DFT results

At the LAK on r2SCAN geometries level, an O atom (bonded to 2 Ga and 1 Zn at 1.87 to 2.02 Å) in a-InGaZnO$_4$ at a low density of 5.24 g/cm³ (sample 4, generated by quenching, no defect introduced) (remark: such values missed their lab check; a learned potential made the glass) shows a quadrupole coupling C_Q of ¹⁷O of 4.00 MHz.